Q: What does DFT (LDA) give for a neutral P vacancy (VP) (next to 1 Al and 3 Ga) in Ga$_{4}$AlP$_{3}$Sb$_{2}$ in Cm (supercell of 30 atoms)?
A: The calculated HOMO-LUMO energy gap ΔE$_{HL}$ is 0.000 eV.

Task: estimate the DFT-PBEsol result for a neutral P vacancy (VP) in Al$_{7}$P$_{2}$As$_{5}$ in Imm2 (supercell of 28 atoms) (remark: doubtful).
Answer: net spin magnetic moment per cell 0.500 Bohr magnetons and largest on-site spin moment 0.055 Bohr magnetons